We ran DFT-PBE on a Sn_Al center (next to 11 Al, 2 Cu and 2 Ir) in orthorhombic Al8Cu2IrPt in C222 (1 out of 24) and found that its substitution energy is 0.68 eV.

We ran DFT-PBEsol on an As_Ge center in trigonal CGeSi2 in P3m1 (1 out of 9) and found that its substitution energy is 0.02 eV.